Formula  System  Theory  Remark  ⁷¹Ga C_Q [MHz]  Quadrupole asymmetry parameter η
gallium zinc oxide (amorphous, 5 Ga per 1 Zn)  Ga atom (bonded to 4 O at 1.84 to 1.86 Å), quenched sample no. 7, free of defects  r2SCAN meta-GGA  such values missed their lab check; a learned potential made the glass  -18.6  0.22